Calculated properties

With PBE, we obtain for a nanosheet of SnMgO₂ (uniaxially strained by -1.5% along a shortest lattice vector) (remark: doubtful) an ionization potential of 3.6 eV.

Calculations on a nanosheet of ordered InTe₀.₂₅Se₀.₅S₀.₂₅ with HSE06@PBE (remark: doubtful) yield an ionization potential of 6.0 eV.

With RPBE, we obtain for a nanosheet of GeSb₂Se₄ (uniaxial strain εyy = -2%, y in-plane and ⊥ shortest lattice vector) (remark: doubtful) an ionization potential of 4.7 eV.

With HSE06@PBE, we obtain for a nanosheet of CaCl₂ (uniaxial strain εyy = +3%, y in-plane and ⊥ shortest lattice vector) an ionization potential of 9.1 eV.

With PBEsol, we obtain for a nanosheet of ordered As₂Se₁.₅S₁.₅ (uniaxial Δa/a0 = +4% at fixed transverse dimensions, with a the shortest lattice vector) (remark: doubtful) an ionization potential of 5.5 eV.

Calculations on a nanosheet of InSe (in-plane εxx = εyy = +4.8%) with HSE06 yield an ionization potential of 6.2 eV.

Calculations on a nanosheet of GaSe with PBEsol yield an ionization potential of 5.9 eV.

With RPBE, we obtain for a sheet of SnSSe (remark: doubtful) an ionization potential of 6.5 eV.

Calculations on a nanosheet of CrI₃ with LDA yield an ionization potential of 5.8 eV.

With revPBE+SOC, we obtain for a nanosheet of MoSe₂ an ionization potential of 5.1 eV.

Calculations on a sheet of Al4Se3S with PBE yield an ionization potential of 5.9 eV.

Calculations on a nanosheet of ordered MoS₀.₅Se₁.₅ with PBE (remark: doubtful) yield an ionization potential of 5.3 eV.